Computed values

Within transition-state theory on r2SCAN+rVV10, the reaction N-H* + MoCl5 → N-MoCl4* + HCl at a full inhibitor layer of benzenethiol (bound by PhSH + NH2* → C6H5S* + NH3; 3.4 per nm²), less one molecule per cell, on a-Si3N4 with 4.3 NH2/nm² and 4.3 NH/nm² (1.16 nm² cell, gas at 10 Pa) (remark: not checked against measurements; from a constrained structure, not a true saddle; its edge-sharing tetrahedra may be unusually reactive; one patch of a glass that a learned potential made; the slab has a lower form; with estimated vibrations) is found to have a common logarithm of the net per-site reaction rate in s⁻¹ at 250 °C, competition from other reactions ignored of 4.1, a common logarithm of the net per-site reaction rate in s⁻¹ at 400 °C, competition from other reactions ignored of 3.5 and a common logarithm of the net per-site reaction rate in s⁻¹ at 550 °C, competition from other reactions ignored of 2.6.

The reaction O-H* + hexyne → O-(hexyne·H)* (hexyne = 3-hexyne) on amorphous SiO2 film surface with an areal OH density of 4.1/nm² (1.45 nm² cell, gas at 10 Pa) was studied in transition-state theory on rev-vdW-DF2//r2SCAN+rVV10 (remark: this method missed its lab check on sticking probabilities; one patch of a glass that a learned potential made; the slab has a lower form), where its common logarithm of the net per-site reaction rate in s⁻¹ at 150 °C, competition from other reactions ignored equals -8.1, its common logarithm of the net per-site reaction rate in s⁻¹ at 250 °C, competition from other reactions ignored equals -6.8, its common logarithm of the net per-site reaction rate in s⁻¹ at 350 °C, competition from other reactions ignored equals -5.9 and its common logarithm of the net per-site reaction rate in s⁻¹ at 450 °C, competition from other reactions ignored equals -5.4.

Within transition-state theory on HSE06-D3(BJ)//r2SCAN+rVV10, the reaction O-H* + Si2H6 → O-SiH3* + SiH4 on amorphous Al2O3 with 7.2 OH per nm² (1.11 nm² cell, gas at 10 Pa) (remark: r2SCAN+rVV10 missed its lab check on sticking probabilities; includes a surface proton's move; one patch of a glass that a learned potential made; other bonds change too; the slab has a lower form) is found to have a common logarithm of the net per-site reaction rate in s⁻¹ at 150 °C, competition from other reactions ignored of -2.4, a common logarithm of the net per-site reaction rate in s⁻¹ at 250 °C, competition from other reactions ignored of -1.9, a common logarithm of the net per-site reaction rate in s⁻¹ at 350 °C, competition from other reactions ignored of -1.6 and a common logarithm of the net per-site reaction rate in s⁻¹ at 450 °C, competition from other reactions ignored of -1.4.

The reaction Hf(MeCp)2Me(OMe) → Hf(MeCp)2(OMe)* + Me* (Hf(MeCp)2Me(OMe) = methoxo(methyl)bis(methylcyclopentadienyl)hafnium) on hydroxylated m-ZrO2(-111) slab carrying 4.5 bridging OH per nm² (1.33 nm² cell, gas at 10 Pa) was studied in transition-state theory on r2SCAN+rVV10 (remark: this method missed its lab check on sticking probabilities; includes a rearrangement of the surface; the product can fall back, so it assumes a further step that takes 1 s; with estimated vibrations), where its common logarithm of the net per-site reaction rate in s⁻¹ at 150 °C, competition from other reactions ignored equals -0.5, its common logarithm of the net per-site reaction rate in s⁻¹ at 250 °C, competition from other reactions ignored equals -3.3, its common logarithm of the net per-site reaction rate in s⁻¹ at 350 °C, competition from other reactions ignored equals -5.5 and its common logarithm of the net per-site reaction rate in s⁻¹ at 450 °C, competition from other reactions ignored equals -7.2.

Within transition-state theory on optB88-vdW//r2SCAN+rVV10, the reaction HfCp2Cl2 → C10H9Cl2Hf* + H* (by C-H scission; HfCp2Cl2 = dichlorobis(cyclopentadienyl)hafnium) at a full inhibitor layer of butanethiol (bound by BuSH → C4H9S* + ½ H2; 5.7 per nm²) on Ru (0001), bare (1.57 nm² cell, gas at 10 Pa) (remark: not checked against measurements; a surface atom is drawn up, over an unknown barrier; from a constrained structure, not a true saddle; the final products' energy is unknown; the inhibitors move aside, over an unknown barrier; with estimated vibrations) is found to have a common logarithm of the net per-site reaction rate in s⁻¹ at 150 °C, competition from other reactions ignored of -73.1, a common logarithm of the net per-site reaction rate in s⁻¹ at 250 °C, competition from other reactions ignored of -59.4 and a common logarithm of the net per-site reaction rate in s⁻¹ at 350 °C, competition from other reactions ignored of -50.1.

Within transition-state theory on rev-vdW-DF2//r2SCAN+rVV10, the reaction Ru(EtCp)2 → C14H17Ru* + H* (by C-H scission, on the surface's metal atoms; Ru(EtCp)2 = bis(ethylcyclopentadienyl)ruthenium) at a full inhibitor layer of bis(dimethylamino)dimethylsilane (bound by SiMe2(NMe2)2 → SiC4H12N* + C2H6N*; 1.1 per nm²) on bare TiN(100) (1.78 nm² cell, gas at 10 Pa) (remark: not checked against measurements; assumes that the H is carried off; from a constrained structure, not a true saddle; other bonds change too; with estimated vibrations) is found to have a common logarithm of the net per-site reaction rate in s⁻¹ at 150 °C, competition from other reactions ignored of -12.4, a common logarithm of the net per-site reaction rate in s⁻¹ at 250 °C, competition from other reactions ignored of -10.2 and a common logarithm of the net per-site reaction rate in s⁻¹ at 350 °C, competition from other reactions ignored of -8.7.

Within transition-state theory on rev-vdW-DF2//r2SCAN+rVV10, the reaction MoOCl4 → MoOCl3* + Cl* at a full inhibitor layer of acetic acid (bound by AcOH → C2H3O* + O* + ½ H2; 3.9 per nm²), less one molecule per cell, on Mo (110), bare (1.54 nm² cell, gas at 10 Pa) (remark: not checked against measurements; from a constrained structure, not a true saddle; the product can fall back, so it assumes a further step that takes 1 s; with estimated vibrations) is found to have a common logarithm of the net per-site reaction rate in s⁻¹ at 250 °C, competition from other reactions ignored of 3.6, a common logarithm of the net per-site reaction rate in s⁻¹ at 400 °C, competition from other reactions ignored of 2.9 and a common logarithm of the net per-site reaction rate in s⁻¹ at 550 °C, competition from other reactions ignored of 2.4.

Within transition-state theory on rev-vdW-DF2//r2SCAN+rVV10, the reaction O-H* + Hf(MeCp)2Me(OMe) → O-Hf(MeCp)2Me* + MeOH (Hf(MeCp)2Me(OMe) = methoxo(methyl)bis(methylcyclopentadienyl)hafnium) on amorphous TiO2 film surface with an areal OH density of 4.1/nm² (1.46 nm² cell, gas at 10 Pa) (remark: this method missed its lab check on sticking probabilities; one patch of a glass that a learned potential made; with estimated vibrations) is found to have a common logarithm of the net per-site reaction rate in s⁻¹ at 150 °C, competition from other reactions ignored of 4.1, a common logarithm of the net per-site reaction rate in s⁻¹ at 250 °C, competition from other reactions ignored of 4.0, a common logarithm of the net per-site reaction rate in s⁻¹ at 350 °C, competition from other reactions ignored of 3.4 and a common logarithm of the net per-site reaction rate in s⁻¹ at 450 °C, competition from other reactions ignored of 2.5.

Within transition-state theory on optB88-vdW//r2SCAN+rVV10, the reaction Hf(NMe2)4 → HfC8H24N4(H)* (in which the surface's O-H bond parts, with what it took from the surface in brackets; Hf(NMe2)4 = tetrakis(dimethylamido)hafnium) at a full inhibitor layer of bis(dimethylamino)dimethylsilane (bound by SiMe2(NMe2)2 + H* → SiC4H12N* + C2H7N; 1.7 per nm²) on amorphous HfO2 film surface with an areal OH density of 6.7/nm² (1.19 nm² cell, gas at 10 Pa) (remark: not checked against measurements; a product has no bond to the surface, and might desorb; one patch of a glass that a learned potential made; the product can fall back, so it assumes a further step that takes 1 s; with estimated vibrations) is found to have a common logarithm of the net per-site reaction rate in s⁻¹ at 150 °C, competition from other reactions ignored of -15.9, a common logarithm of the net per-site reaction rate in s⁻¹ at 250 °C, competition from other reactions ignored of -16.8 and a common logarithm of the net per-site reaction rate in s⁻¹ at 350 °C, competition from other reactions ignored of -17.5.

Within transition-state theory on rev-vdW-DF2//r2SCAN+rVV10, the reaction MoCl5 → MoCl4(NH)* + Cl* (in which its Mo-Cl bond parts, with what it took from the surface in brackets) on AlN(0001), with NH2 on three in four of the top Al atoms and NH3 on the rest (1.00 nm² cell, gas at 10 Pa) (remark: this method missed its lab check on sticking probabilities; includes a surface proton's move; other bonds change too; the polar slab has an unscreened field; with estimated vibrations) is found to have a common logarithm of the net per-site reaction rate in s⁻¹ at 150 °C, competition from other reactions ignored of -6.5, a common logarithm of the net per-site reaction rate in s⁻¹ at 250 °C, competition from other reactions ignored of -5.7, a common logarithm of the net per-site reaction rate in s⁻¹ at 350 °C, competition from other reactions ignored of -5.1 and a common logarithm of the net per-site reaction rate in s⁻¹ at 450 °C, competition from other reactions ignored of -4.6.

Within transition-state theory on optB88-vdW//r2SCAN+rVV10, the reaction [C4H9S]* + Ru(tmm)(CO)3 → [C4H9S]Ru(tmm)(CO)2* + CO (Ru(tmm)(CO)3 = tricarbonyl(trimethylenemethane)ruthenium) at a full inhibitor layer of butanethiol (bound by BuSH → C4H9S* + H*; 5.1 per nm²) on bare C54-TiSi2(001) (1.57 nm² cell, gas at 10 Pa) (remark: not checked against measurements; a structure isn't fully relaxed; from a constrained structure, not a true saddle; the final products' energy is unknown; the slab has a lower form; with estimated vibrations) is found to have a common logarithm of the net per-site reaction rate in s⁻¹ at 150 °C, competition from other reactions ignored of -49.8, a common logarithm of the net per-site reaction rate in s⁻¹ at 250 °C, competition from other reactions ignored of -40.7 and a common logarithm of the net per-site reaction rate in s⁻¹ at 350 °C, competition from other reactions ignored of -34.5.

The reaction BuPO3H2 → O2P(OH)Bu* + H* (by O-H scission, opening one of the surface's Si-Si bonds; BuPO3H2 = butylphosphonic acid) on Si(100) (2×1) reconstructed surface with every dimer atom capped by one H (1.18 nm² cell, gas at 10 Pa) was studied in transition-state theory on ωB97M-V//r2SCAN+rVV10 (remark: r2SCAN+rVV10 missed its lab check on sticking probabilities; a lower path may exist; the product can fall back, so it assumes a further step that takes 1 s; with estimated vibrations), where its common logarithm of the net per-site reaction rate in s⁻¹ at 150 °C, competition from other reactions ignored equals -7.4, its common logarithm of the net per-site reaction rate in s⁻¹ at 250 °C, competition from other reactions ignored equals -6.5, its common logarithm of the net per-site reaction rate in s⁻¹ at 350 °C, competition from other reactions ignored equals -5.9 and its common logarithm of the net per-site reaction rate in s⁻¹ at 450 °C, competition from other reactions ignored equals -6.6.

Within transition-state theory on r2SCAN+rVV10, the reaction Mo(CO)6 → Mo(CO)5* + CO* at a full inhibitor layer of thiophene (bound by thiophene → C4H4S*; 2.7 per nm²), less one molecule per cell, on W (110), bare (1.48 nm² cell, gas at 10 Pa) (remark: not checked against measurements; an upper limit; other bonds change too; with estimated vibrations) is found to have a common logarithm of the net per-site reaction rate in s⁻¹ at 150 °C, competition from other reactions ignored of 4.2, a common logarithm of the net per-site reaction rate in s⁻¹ at 250 °C, competition from other reactions ignored of 4.2 and a common logarithm of the net per-site reaction rate in s⁻¹ at 350 °C, competition from other reactions ignored of 4.1.

Within transition-state theory on r2SCAN+rVV10, the reaction Ru(tmm)(CO)3 → Ru(tmm)(CO)2* + CO* (Ru(tmm)(CO)3 = tricarbonyl(trimethylenemethane)ruthenium) at a full inhibitor layer of 1,3-dimethylimidazol-2-ylidene (bound by IMe → C5H7N2* + ½ H2; 3.4 per nm²), less one molecule per cell, on Cu (111), bare (1.48 nm² cell, gas at 10 Pa) (remark: not checked against measurements; the inhibitors move aside, over an unknown barrier; the product can fall back, so it assumes a further step that takes 1 s; with estimated vibrations) is found to have a common logarithm of the net per-site reaction rate in s⁻¹ at 150 °C, competition from other reactions ignored of -8.1, a common logarithm of the net per-site reaction rate in s⁻¹ at 250 °C, competition from other reactions ignored of -9.1 and a common logarithm of the net per-site reaction rate in s⁻¹ at 350 °C, competition from other reactions ignored of -9.7.

The reaction HfCl4 → HfCl3* + Cl* on amorphous Ta2O5 film surface with an areal OH density of 4.7/nm² (1.27 nm² cell, gas at 10 Pa) was studied in transition-state theory on r2SCAN+rVV10 (remark: this method missed its lab check on sticking probabilities; an unconfirmed saddle; one patch of a glass that a learned potential made; the product can fall back, so it assumes a further step that takes 1 s; the slab has a lower form; with estimated vibrations), where its common logarithm of the net per-site reaction rate in s⁻¹ at 150 °C, competition from other reactions ignored equals -1.0, its common logarithm of the net per-site reaction rate in s⁻¹ at 250 °C, competition from other reactions ignored equals -1.0, its common logarithm of the net per-site reaction rate in s⁻¹ at 350 °C, competition from other reactions ignored equals -1.0 and its common logarithm of the net per-site reaction rate in s⁻¹ at 450 °C, competition from other reactions ignored equals -1.1.

The reaction O-H* + HfCl4 → O-HfCl3* + HCl at a full inhibitor layer of bis(dimethylamino)dimethylsilane (bound by SiMe2(NMe2)2 + 2 H* → SiC4H13N* + C2H7N; 2.0 per nm²), less one molecule per cell, on amorphous WO3, OH coverage 4.1 nm⁻² (native WOx model) (1.46 nm² cell, gas at 10 Pa) was studied in transition-state theory on r2SCAN+rVV10 (remark: not checked against measurements; an unconfirmed saddle; one patch of a glass that a learned potential made; with estimated vibrations), where its common logarithm of the net per-site reaction rate in s⁻¹ at 150 °C, competition from other reactions ignored equals 4.1, its common logarithm of the net per-site reaction rate in s⁻¹ at 250 °C, competition from other reactions ignored equals 4.1 and its common logarithm of the net per-site reaction rate in s⁻¹ at 350 °C, competition from other reactions ignored equals 4.1.